First-principles data

| Formula | System | Theory | Remark | Preferred charge state in the p-type limit (Fermi level at the GaN VBM) [e] | Charge state with the lowest formation energy for EF at the CBM of GaN [e] |
|---|---|---|---|---|---|
| N vacancy near the Si3N4/GaN interface, polar faces of GaN | 1.4 Å into the GaN from interface 1, the Ga face, (0001), of GaN against Si3N4 | r2SCAN | one site in one model; shallow levels aren't counted; the defect moves or rebonds away from this site | 1 | -1 |
| •N≡Ga3 dangling bond with an added F, near the interface of SiO2 on polar-face GaN | 1.0 Å into the GaN from interface 2, the N face, (000-1), of GaN against SiO2 | HISS | one site in one model; shallow levels aren't counted; a lower structure may be missing; the passivant doesn't stay bonded at the defect; the defect moves or rebonds away from this site | 0.00 | -2 |